DFT results

With DFT-r2SCAN, we obtain for an O vacancy with added F near the interface of amorphous HfO2 on amorphous In2O3 (2.4 Å into the amorphous In2O3 from interface 1) (remark: one site in one model; a lower structure may be missing; not checked against measurements) a binding energy (positive if bound) relative to interstitial F 5.8 Å into the amorphous In2O3 (Fermi level at the VBM of amorphous In2O3) of 1.27 eV.